DFT results

formula	symmetry	system	functional	remark	result
rhombohedral PbSiBi₂	R3m	-	PET-MAD-S 1.6 (machine-learned potential)	-	lowest optical-branch frequency at the BZ center (negative for an imaginary mode) 24.29 1/cm
NbW5IrPt	Pmm2	-	TPSS	-	near-Fermi-level density of states (DOS, window half-width ≈ 0.2 eV) 1.056 states/eV per atom
CoPt	Pm-3m	-	LAK	without LO-TO splitting	highest optical phonon frequency at Γ 161 1/cm
monoclinic MoTi₃Si₃Ge	Pm	-2% (001) biaxial strain	PBEsol	-	lattice parameter a 4.358 Å; b-axis length 3.422 Å; length of lattice vector c 7.691 Å; density 5.742 g/cm3; mean nearest-neighbor separation 2.558 Å; shortest Ti–neighbor distance in the first coordination shell 2.524 Å